Calculated properties

compound; symmetry; case; functional; remark; density of states within about 0.2 eV of the Fermi level [states/eV per atom]
SrNi2Ge2; I4/mmm; (101) surface, 11.5 Å film; WC; -; 0.667
C16 Zr2Fe; -; -; LDA; -; 1.014
PtAu(11-20) surface; P-6m2; d_slab = 5.6 Å; r2SCAN; doubtful; 0.815
HfTi3N4(010) surface; C2/m; d_slab = 7.6 Å; PBEsol; -; 0.547
NiCuAl2(110) surface; P4/mmm; d_slab = 8.2 Å; PBE; -; 0.423
RhPb2(101) surface; I4/mcm; d_slab = 6.6 Å; PBEsol; -; 0.565
HfZrSe2Te2; P2/m; -; r²SCAN+D3(BJ)-ATM+SOC; -; 0.153
TaPbS2; P6_3/mmc; -; LDA; doubtful; 0.346
NiAl2(001) surface; Immm; d_slab = 16.0 Å; PBE; -; 0.476
4H-Ag; P63/mmc; (0001) surface, 4.8 Å film; PBEsol; doubtful; 0.285
PtPb; P63/mmc; (10-10) surface, 7.6 Å film; PBE; -; 0.769
alpha-Zr; P63/mmc; (0001) surface, 7.8 Å film; PBEsol; -; 1.658